Calculated properties

At the r2SCAN ΔSCF on r2SCAN+rVV10 geometries level, an O atom (in C5H8InO3; bonded to C and In; one of 2 alike) of the adsorbed product of the step O-In(acac)2* + H2O → O-In(OH)(acac)* + Hacac (earlier: In(acac)3 binds at O-H and loses acac as Hacac) on am-InGaZnO₄ with a surface OH concentration of 6.9 per nm² (at a coverage of 0.86/nm²) (remark: its lab check passed, but had no case like this; one small patch, and a learned potential made the glass; the surface is metastable, as it has a lower form; the product may have lower forms) shows an O 1s core ionization energy (relative to the vacuum level of the surface with no adsorbate, calibrated using one experimental peak) of 536.64 eV, an O 1s relative binding energy (substrate line set to zero) of 2.10 eV, an initial-state component of the O 1s binding energy shift with respect to the substrate line of 1.12 eV and a screening component of the substrate-referenced oxygen 1s binding-energy shift of 0.98 eV.